Simulation summary

Within DFT-r2SCAN, Ti$_8$Ni$_9$Ge$_2$ [P$\bar{6}$m2, hexagonal] is found to have a total magnetic moment per atom of 0.00 Bohr magnetons per atom. Within r2SCANh, RbLiZn$_3$O$_4$ [Cm, monoclinic] is found to have a ΔH$_f$ of -1.69 eV per atom.